## Mg3BiSb (P3m1)
DFT (r2SCAN) results
calculated density: 4.96 g/cc
energy relative to competing phases: 16 meV/atom
atomization energy per atom: 2.40 eV per atom

## Na2GeS3 (Pnma)
DFT (r2SCAN) results
atomic volume: 24 Å³/atom